Simulation summary

bare TiN(100) surface, reaction MoO2Cl2 → MoO2Cl2* (between the inhibitors) at a full inhibitor layer of butanoic acid (bound by nPrCOOH → C4H7O2* + ½ H2; 5.6 per nm²), less one molecule per cell,, 1.78 nm² supercell, gas pressure 10 Pa
functional: transition-state theory on rev-vdW-DF2//r2SCAN+rVV10
remark: not checked against measurements; from a constrained structure, not a true saddle; the top may be a constrained point on the way into the layer; with estimated vibrations
log10 kr (reverse reaction, kr in s⁻¹) at 400 °C: 4.3

bare Mo(110), reaction C3H4F3S* → C3H4F3* + S* at a full inhibitor layer of CF3C2H4SH (bound by CF3C2H4SH → C3H4SF3* + ½ H2; 5.9 per nm²), 1.54 nm² cell
functional: transition-state theory on optB88-vdW//r2SCAN+rVV10
remark: r2SCAN+rVV10 missed its lab check on layers' densities and losses; the products may lie far above their lowest places; the top and products are at different molecules of the layer; with estimated vibrations
log10 kr (reverse reaction, kr in s⁻¹) at 250 °C: 5.9

clean copper (111) surface, reaction C4H3S* + H2O → thiophene + OH* at a full inhibitor layer of thiophene (bound by thiophene → C4H3S* + ½ H2; 4.7 per nm²), 1.48 nm² supercell, gas pressure 10 Pa
functional: transition-state theory on optB88-vdW//r2SCAN+rVV10
remark: r2SCAN+rVV10 missed its lab check on layers' densities and losses; a higher saddle may lie on the way; the reference surface relaxed to a lower form; the surface rearranged as it relaxed
log10 kr (reverse reaction, kr in s⁻¹) at 250 °C: -1.1
log10 γ (γ = reaction probability per collision) at 250 °C: -9.9

clean tungsten (110) surface, reaction HfCp2Cl2 → Hf(C5H5)2Cl* + Cl* (HfCp2Cl2 = dichlorobis(cyclopentadienyl)hafnium) at a full inhibitor layer of butanethiol (bound by BuSH → C4H9S* + ½ H2; 6.1 per nm²), less one molecule per cell,, 1.48 nm² supercell, gas pressure 10 Pa
functional: transition-state theory on r2SCAN+rVV10
remark: not checked against measurements; a product has no bond to the surface, and might desorb; from a constrained structure, not a true saddle; its electronic state is in doubt; the reference layer relaxed to a lower form; with estimated vibrations
log10 kr (reverse reaction, kr in s⁻¹) at 250 °C: 7.8